First-principles data

With r2SCAN, we obtain for La4Ru3Cu (Pmm2) a density of 8.015 g/cm³, a mean distance to the nearest neighbour of 2.493 Å, a lattice constant a of 4.411 Å, a lattice constant b of 4.579 Å, a lattice constant c of 9.462 Å and a mean distance from the Ru site to its first shell of neighbours of 2.989 Å.
Calculations on V3HfO8 (No. 12) with revTPSS yield a net magnetic moment of 0.25 μB/atom.
With HSE06, we obtain for Al5NbW2 (No. 139) (on the lattice of Ti2NbAl5) a computed band gap of 0.00 eV.
Experiment gives TiO2 (TiO2(B)) a band gap of 3.0 eV (n-type). Calculations on ramsdellite-type TiO2 (+2% biaxial strain in the (100) plane) with GW (G₀W₀@r2SCAN) yield a computed band gap of 4.01 eV.
With r2SCAN+rVV10, we obtain for C12H36Cl12O6S6Tc3 (No. 2) (at 3 GPa) a lowest optical phonon at the zone centre (negative if imaginary) of 41.65 cm⁻¹.
Calculations on GaInBi2C2O2 (No. 156) (on the lattice of Y2InGaC2O2) with PBEsol yield a bulk modulus of 188 GPa.
With HSE06, we obtain for VRuCoGa (P4mm) a volume of 13.0 Å³/atom.
With r2SCAN+D3(BJ), we obtain for Ti2TaS2Se4 (No. 8) a bulk modulus of 41 GPa.